Simulation summary

With DFT-r2SCAN, we obtain for Zr5SbP2 (No. 140) a bare plasma frequency ω_pl of 2.23 eV, an RMS Fermi velocity of 2.94 ×10⁵ m/s, a figure of merit ρ_0λ of 31.2 ×10⁻¹⁶ Ω m², a min. plasma freq. of 2.03 eV, a maximum plasma frequency of 2.58 eV and a ρλ product along the best axis of 25.0 ×10⁻¹⁶ Ω m².
Calculations on LaScIn6 (No. 123) with DFT-r2SCAN yield a bare plasma frequency ω_pl of 5.37 eV, an RMS Fermi velocity of 7.31 ×10⁵ m/s, a figure of merit ρ_0λ of 13.7 ×10⁻¹⁶ Ω m², a min. plasma freq. of 5.35 eV, a maximum plasma frequency of 5.41 eV and a ρλ product along the best axis of 13.2 ×10⁻¹⁶ Ω m².